{"compound": "Mg3CdZn2O6", "space_group": "P3m1", "method": "SevenNet-l3i5 (machine-learned potential)", "single-crystal elastic constant C44 [GPa]": 32.34}